DFT results

With DFT (r2SCAN), we obtain for an O atom (bonded to 1 In and 2 Ga; 3.05 Å from the defect) at interstitial H (charge -1; as a hydroxyl; nearest metals Ga at 2.3 Å, Ga at 2.6 Å, Ga at 2.7 Å, In at 2.8 Å and Ga at 3.1 Å) in amorphous indium-gallium oxide (1:2 In:Ga) (remark: not checked against measurements; a learned potential made the glass; metals trap two of the electrons, and in HSE06 such forms are almost never as stable as charge +1; includes a lasting rearrangement of the glass; without the cell's charged background, about 0.2 eV higher per unit of positive charge; with the core hole its sign may differ) an O 1s binding energy shift without final-state effects, relative to the O average in the defect-free film of 0.44 eV and an initial-state oxygen 1s core-electron binding energy minus that of the same atom without the defect of 0.02 eV.

With DFT (r2SCAN), we obtain for an O atom (bonded to 1 Ga and 2 Zn; 2.93 Å from the defect) at interstitial H (charge -1; as a hydroxyl; nearest metals Zn at 2.5 Å, Zn at 2.7 Å, Zn at 2.8 Å, Ga at 2.9 Å and Ga at 3.0 Å) in amorphous gallium-zinc oxide (1:2 Ga:Zn) (remark: not checked against measurements; a learned potential made the glass; it may ionize in a larger cell; metals trap two of the electrons, and in HSE06 such forms are almost never as stable as charge +1; without the cell's charged background, about 0.2 eV higher per unit of positive charge; with the core hole its sign may differ) an O 1s binding energy shift without final-state effects, relative to the O average in the defect-free film of -0.43 eV and an initial-state oxygen 1s core-electron binding energy minus that of the same atom without the defect of -0.04 eV.